When LaOBr [P4/nmm] is calculated with r²SCAN, the formation energy from the elements is -3.3 eV per atom. When Cu3ZnTi24Se48I [Pm, no. 6] is calculated with r²SCAN+rVV10, the formation energy from the elements is -1.2 eV per atom. We ran r²SCAN on YMg3N3 [P6_3/mmc, no. 194] and found that its formation energy from the elements is -1.2 eV per atom. We ran HSE on LaRhC2 [P41] and found that its formation energy from the elements is -0.5 eV per atom. We ran r²SCAN+rVV10 on BaSr3Te2Se2 [P4/nmm, no. 129] and found that its formation energy from the elements is -2.2 eV per atom. We ran r²SCAN on Ni6GeAs2 [P-62m] and found that its formation energy from the elements is -0.2 eV per atom. When wurtzite CdTe [P6_3mc, no. 186] is calculated with HSE06+D3, the formation energy from the elements is -0.5 eV per atom. As measured, CdTe (F-43m) has a formation enthalpy of -102 kJ/mol, or -0.528 eV/atom (293 K). When Ba2LaIn4B4N4 [P3m1] is calculated with r²SCAN, the formation energy from the elements is -1.0 eV per atom. When MnCoSn4 [I422, no. 97] is calculated with r²SCAN, the formation energy from the elements is 0.1 eV per atom. We ran r²SCAN+rVV10 on Ca3Cd2O5 [C2/m, no. 12] and found that its formation energy from the elements is -2.5 eV per atom. When Zn5Sn4Ta2O18 [R-3, no. 148] is calculated with r²SCANh, the formation energy from the elements is -2.0 eV per atom. When ordered Ga0.5Al0.5Sb [R3m, no. 160] is calculated with r²SCAN+rVV10, the formation energy from the elements is -0.2 eV per atom. We ran HSEsol on Rb4HfO2(O2)2 [P2_12_12, no. 18] and found that its formation energy from the elements is -1.7 eV per atom. When MoAlB4 [P6/mmm, no. 191] is calculated with r²SCAN, the formation energy from the elements is -0.2 eV per atom. When CaHf2(CN2)2N2 [R-3m] is calculated with r²SCAN, the formation energy from the elements is -1.2 eV per atom. We ran r²SCAN+rVV10 on SrLa2Ga2ZrN6 [Cc, no. 9] and found that its formation energy from the elements is -1.2 eV per atom.